DFT results

| Compound | Space group | System | Theory | Defect formation enthalpy ΔHf [eV] |
|---|---|---|---|---|
| cubic barium scandium lead oxide (Ba2ScPbO6) | No. 225 | neutral vacant Ba site, 30-atom cell, from the pure elements | r2SCAN meta-GGA | 10.38 |